Formula  Symmetry  Theory  Remark  Bulk modulus [GPa]  expt.
CuTi  #166  EAM (force field)  doubtful: it relaxed to a cell whose proportions differ from the given one's by over 8%  90  -
nickel  -  PBEsol  -  228  bulk modulus = 186 GPa (300 K)
ordered Si$_{1.5}$Ge$_{0.5}$C  #119  PET-MAD-S 1.6 (machine-learned potential)  -  146  -
Mg$_5$Pt$_5$Sr$_2$  #38  PET-OMAD-S (machine-learned potential)  -  77  -